Simulation summary

According to DFT (LDA), hexagonal Li3N [P6/mmm] (under biaxial strain of +2.4% in the (0001) plane, other dimensions fixed) has an orientationally averaged effective hole mass (harmonic average) of 1.331 m₀.

At the MEAM (force field) level, tetragonal Co8Cr [I4/mmm] shows a minimum optical phonon frequency ω_min at the Γ point (imaginary modes negative) of 142.7 cm^-1.

At the DFT-PBEsol level, Ca2MgCu4Ga3 [P-4m2] (remark: without LO-TO splitting) shows a highest phonon wavenumber at q = 0 (without LO–TO splitting) of 267 cm^-1.

According to hybrid DFT (HSE06), monoclinic CdMg2O4Zn [C2/m] (constrained to the Mg2ZnGeO4 lattice) has a theoretical band-gap energy of 3.5 eV.

According to DFT (r2SCAN), tetragonal AgAu5Hf4Pd2 [I4mm] (I4mm-type order, 50% pairs of dissimilar atoms) has a cell volume per atom of 18 A^3/atom.

At the DFT (r2SCAN) level, rhombohedral Cr9Hf2Sc [R-3m] shows a density of electronic states g(E) within roughly 0.4 eV on either side of the Fermi level of 0.763 states/eV per atom.

At the hybrid DFT (HSE06) level, trigonal H3Np [P-3m1] (+2.4% isotropic strain within the (0001) plane) (remark: doubtful: the result may have an error that comes from the set-up or the analysis) shows a largest local spin magnetic moment μ_spin of 2.872 Bohr magnetons.

At the DFT-PBEsol level, orthorhombic CoPd2 [Immm] (+0.75% isotropic strain within the (001) plane) shows a density of electronic states g(E) within roughly 0.2 eV on either side of the Fermi level of 0.961 states/eV per atom, an average electron speed at the Fermi level of 3.269 10⁵ m/s, a spin polarization near the Fermi level of -71.59 %, a largest local spin magnetic moment μ_spin of 2.023 Bohr magnetons, a magnetocrystalline anisotropy energy (positive for an easy axis) of 0.031 meV/atom and a magneto-crystalline anisotropy energy (MAE) per volume (positive values favour an easy axis) of 0.370 MJ/m³.

According to DFT-PBEsol, orthorhombic Hf2NTi2 [Cmmm] has an enthalpy of formation of -0.8 eV atom⁻¹.

According to SevenNet-l3i5 (machine-learned potential), orthorhombic CdCoF5 [Immm] (remark: without LO-TO splitting) has a highest phonon wavenumber at q = 0 (without LO–TO splitting) of 527 cm^-1.

At the DFT-PBEsol level, Sr2RuFeO6 [C2/m] (-1% uniaxial strain along [100]) (remark: doubtful: two programs disagree under PBEsol) shows a magnetization M of 0.6 μB/atom.

According to DFT (r2SCAN), orthorhombic Li2SSe2Si [Cmc21] has an electron effective mass m* of 0.56 m₀.

At the hybrid DFT (HSE06) level, rhombohedral AlInS2 [R-3m] (remark: doubtful: it includes the strain energy of another functional's geometry) shows an enthalpy of formation of -0.8 eV atom⁻¹.

According to MACE-MPA-0+D3(BJ) (machine-learned potential), monoclinic C8H4N2Se2 [P21/c] (under 1 GPa) has a minimum optical phonon frequency ω_min at the Γ point (imaginary modes negative) of 23.00 cm^-1.

According to AM05, tetragonal AlMn2Zn [P4/mmm] has a cell volume per atom of 13 A^3/atom.

At the HLE17 level, monoclinic C14H8S2 [P21/c] (remark: doubtful) shows an orientationally averaged effective hole mass (harmonic average) of 5.351 m₀.

At the SG4 level, orthorhombic B4PtTi3 [Pmmm] shows a density of electronic states g(E) within roughly 0.2 eV on either side of the Fermi level of 0.317 states/eV per atom.

According to DFT (r2SCAN), Ag2HgSiSeTe3 [Cm] (Cm order with 67% unlike pairs) has a unit cell dimension a of 9.020 angstrom, a unit-cell edge length b of 8.759 angstrom, a unit cell dimension c of 7.512 angstrom, a ρ_calc of 6.253 g/cm³ and a nearest-neighbor distance averaged over all atoms of 2.529 angstrom.

According to DFT (r2SCAN), tetragonal PbSe4Zn2 [I-42m] has a bulk modulus of 35 GPa.

At the DFT-PBEsol level, Au3PdSn3 [R-3] shows a theoretical band-gap energy of 0.0 eV.

According to DFT-PBEsol, tetragonal Co2Fe5Mn [I4/mmm] has a density of electronic states g(E) within roughly 0.2 eV on either side of the Fermi level of 0.917 states/eV per atom, a spin polarization near the Fermi level of 30.43 %, a largest local spin magnetic moment μ_spin of 2.374 Bohr magnetons, a magnetocrystalline anisotropy energy (positive for an easy axis) of 0.002 meV/atom, a magneto-crystalline anisotropy energy (MAE) per volume (positive values favour an easy axis) of 0.024 MJ/m³ and a μ_orb of the most magnetic element of 0.047 Bohr magnetons.

At the hybrid DFT (HSE06) level, triclinic CS2Sc4Se [P-1] (under biaxial strain of +2.4% in the (001) plane, other dimensions fixed) shows a density of electronic states g(E) within roughly 0.4 eV on either side of the Fermi level of 0.267 states/eV per atom, a strain energy of 15.46 meV/atom and an average in-plane normal stress (+ tensile, − compressive) of 5.745 GPa.

According to TM, Ca8InN4 [R-3m] (remark: doubtful: it includes the strain energy of another functional's geometry) has an enthalpy of formation of -0.6 eV atom⁻¹.

According to DFT (r2SCAN), trigonal As5B2In4Sb [P3m1] has a bulk modulus of 63 GPa.